Simulation summary

crystal  symmetry  theory  result
AgGe3Pt4Sr2  P-4m2, No. 115  DFT-r2SCAN  resistivity times mean free path along worst axis 24.3 ×10⁻¹⁶ Ω m²
Ga4RhRu3  Pmmm, No. 47  DFT-r2SCAN  resistivity times mean free path along worst axis 12.7 ×10⁻¹⁶ Ω m²
FeMo5Nb6  Immm, No. 71  DFT-r2SCAN  resistivity times mean free path along worst axis 15.7 ×10⁻¹⁶ Ω m²
AsLa2P3Rh4  P-4m2, No. 115  DFT-r2SCAN  resistivity times mean free path along worst axis 50.6 ×10⁻¹⁶ Ω m²
Zr6C3O2N  C2/m  DFT-r2SCAN  resistivity times mean free path along worst axis 23.2 ×10⁻¹⁶ Ω m²
CuNi2PtSc4  R-3m, No. 166  DFT-r2SCAN  resistivity times mean free path along worst axis 13.2 ×10⁻¹⁶ Ω m²
Cu4P2Sr  R-3m, No. 166  DFT-r2SCAN  resistivity times mean free path along worst axis 39.4 ×10⁻¹⁶ Ω m²
CrRuZn  I4mm, No. 107  DFT-r2SCAN  resistivity times mean free path along worst axis 177 ×10⁻¹⁶ Ω m²
BaGa2In4  Cmmm, No. 65  DFT-r2SCAN  resistivity times mean free path along worst axis 18.5 ×10⁻¹⁶ Ω m²
LaRhPdAs2  P4/nmm  DFT-r2SCAN  resistivity times mean free path along worst axis 44.6 ×10⁻¹⁶ Ω m²
Zr3RhSe  Cmcm  DFT-r2SCAN  resistivity times mean free path along worst axis 39.5 ×10⁻¹⁶ Ω m²
AuGa2Sc8  C2/m, No. 12  DFT-r2SCAN  resistivity times mean free path along worst axis 72.6 ×10⁻¹⁶ Ω m²
Pd7Se2  P21/c, No. 14  DFT-r2SCAN  resistivity times mean free path along worst axis 28.7 ×10⁻¹⁶ Ω m²
Ni12GaSb3  P4/mmm  DFT-r2SCAN  resistivity times mean free path along worst axis 34.0 ×10⁻¹⁶ Ω m²
Ag2MgAlS4  I-4  DFT-r2SCAN  resistivity times mean free path along worst axis 82.4 ×10⁻¹⁶ Ω m²; spin polarisation of current -78 %
Cu7Y2Zn3  P2/m, No. 10  DFT-r2SCAN  resistivity times mean free path along worst axis 12.5 ×10⁻¹⁶ Ω m²
Ag5Al  Cm, No. 8  DFT-r2SCAN  resistivity times mean free path along worst axis 13.6 ×10⁻¹⁶ Ω m²
Ba6MgAg5  Cmmm  DFT-r2SCAN  resistivity times mean free path along worst axis 20.6 ×10⁻¹⁶ Ω m²
BaYZn2Ge2  P63/mmc  DFT-r2SCAN  resistivity times mean free path along worst axis 77.6 ×10⁻¹⁶ Ω m²; spin polarisation of current 34 %
HoNiSb2  P4/nmm, No. 129  DFT-r2SCAN  resistivity times mean free path along worst axis 35.3 ×10⁻¹⁶ Ω m²
Ca3Pd2Sn4  C2/m, No. 12  DFT-r2SCAN  resistivity times mean free path along worst axis 41.1 ×10⁻¹⁶ Ω m²
InPt2Sb  P-6m2, No. 187  DFT-r2SCAN  resistivity times mean free path along worst axis 23.4 ×10⁻¹⁶ Ω m²
Al2LaPt  Cmcm, No. 63  DFT-r2SCAN  resistivity times mean free path along worst axis 26.0 ×10⁻¹⁶ Ω m²
AuBa6Pd2  C2/m, No. 12  r2SCAN+rVV10  resistivity times mean free path along worst axis 35.2 ×10⁻¹⁶ Ω m²; spin polarisation of current 23 %